Calculated properties

| crystal | system | theory | remark | mean QTAIM charge of the cations in cation plane 1 from the surface at the positive end of the polarization [e] | mean QTAIM charge of the cations in cation plane 2 from the surface at the positive end of the polarization [e] | mean QTAIM charge of the cations in cation plane 3 from the surface at the positive end of the polarization [e] | mean QTAIM charge of the cations in cation plane 4 from the surface at the positive end of the polarization [e] | mean QTAIM charge of the cations in cation plane 5 from the surface at the positive end of the polarization [e] |
|---|---|---|---|---|---|---|---|---|
| a free-standing (111) film of 5 cation layers cut from polar orthorhombic (Pca21) HfO2 | polar axis c, with 1 × (O replaced by N on the positive face and H⁺ added on the negative face) per 45 Å² cell | r2SCAN+rVV10 | not checked against measurements | 2.62 | 2.64 | 2.66 | 2.67 | 2.64 |